At the HSE06 level, ThPtGe (F-43m) shows a computed smallest valence-to-conduction band separation at the same k-point of 0.87 eV and a computed band gap with SOC of 0.55 eV.
According to HSE06, monoclinic AgZn2InS4 (Pc, #7) has a computed smallest valence-to-conduction band separation at the same k-point of 2.21 eV, a computed band gap with SOC of 2.20 eV, a ρ_calc of 4.50 g/cm3 and an energy above the convex hull of competing phases of 10 meV/atom. As measured, Ag0.5In0.5ZnS2 (alloy) has an optical gap of 1.95 eV (solid solution of ZnS and AgInS2).
At the HSE06 level, orthorhombic Rh2Mo3O12 (Pbcn, #60) shows a computed smallest valence-to-conduction band separation at the same k-point of 3.01 eV.
According to HSE06, Li3AgZn2In2Al2S10 (P1) has a computed smallest valence-to-conduction band separation at the same k-point of 2.81 eV and a computed band gap with SOC of 2.81 eV.
According to HSE06, sulvanite-type copper tantalum selenide has a computed smallest valence-to-conduction band separation at the same k-point of 2.98 eV and a computed band gap with SOC of 2.39 eV. Experimentally, it has a band gap of 2.35 eV (sulvanite).
According to r2SCAN+U+rVV10, monoclinic Ni(N2)(NO3)2 (Pc, #7) has a computed smallest valence-to-conduction band separation at the same k-point of 3.41 eV.
At the HSE06 level, AlVO(PO4) (C2/c) shows a computed smallest valence-to-conduction band separation at the same k-point of 4.18 eV, a ρ_calc of 3.78 g/cm3 and an energy above the convex hull of competing phases of 66 meV/atom.
At the HSE06 level, hexagonal AgF (silver monofluoride) (P63/mmc, #194) shows a computed smallest valence-to-conduction band separation at the same k-point of 2.11 eV. In the lab, AgF (Fm-3m) shows a smallest direct gap of 4.63 eV (single crystal, direct transition at zone centre).